DFT results

GGA-PBEsol predicts that Ca4CBr4 in I4/mmm (on the lattice of Ca4CCl4) (remark: doubtful) has a mh* (harmonic average over directions) of 0.313 m₀.